Simulation summary

crystal  space group  case  functional  magnetization M [Bohr magnetons per atom]
FeCuGa$_2$  P4/mmm  -  DFT (PBEsol)  0.4
SrMnP  P4/nmm  at 3 GPa  PBEsol+SOC  0.5
Co$_7$Pt  Fm$\bar{3}$m  biaxially strained by +2% in the (001) plane  PBEsol+SOC  1.5
Mg$_3$HfTi$_2$Ag$_6$  Cmmm  under uniaxial strain of -2% in the [100] direction  HISS  0.3
C$_{16}$H$_{24}$Br$_4$CuN$_2$  C2  constrained to the C$_{16}$H$_{24}$Cl$_4$CuN$_2$ lattice  HSE06+D3  0.0
Mn3Sn2S2  R-3m  -  GAM  1.0
LaMnPtGe2  I-4m2  -1% biaxial strain in the (001) plane  r2SCAN meta-GGA  0.0
CrO  P4$_2$/mmc  -2.4% biaxial strain in (001), no Poisson relaxation  r2SCAN meta-GGA  0.0